Calculated properties

gaseous CH2Ph⁻ (singlet, anion of: benzyl radical) was studied in ωB97X-D3(BJ), where its Hirshfeld fragment charge q(CH2) equals -0.35 e, its Hirshfeld net atomic charge of the C with no bonded H neighbors equals -0.09 e, its least positive Hirshfeld partial charge among the CH groups equals -0.17 e and its highest Hirshfeld charge on any CH group equals -0.09 e.

Within ωB97X-D3(BJ), gaseous C3H6⁺ (doublet, cation of: propene) is found to have a Hirshfeld fragment charge q(CH2) of 0.42 e, a Hirshfeld fragment charge q(CH) of 0.29 e, a Hirshfeld fragment charge q(CH3) of 0.30 e, a Hirshfeld group spin population ρ_spin(CH2) of 0.55, a Hirshfeld group spin population ρ_spin(CH) of 0.33 and a Hirshfeld group spin population ρ_spin(CH3) of 0.13.

Within ωB97X-D3(BJ), gaseous CH2SiH3 (name: silylmethyl radical) is found to have a Hirshfeld fragment charge q(CH2) of -0.08 e, a Hirshfeld fragment charge q(SiH3) of 0.08 e, a Hirshfeld group spin population ρ_spin(CH2) of 0.85 and a Hirshfeld group spin population ρ_spin(SiH3) of 0.15.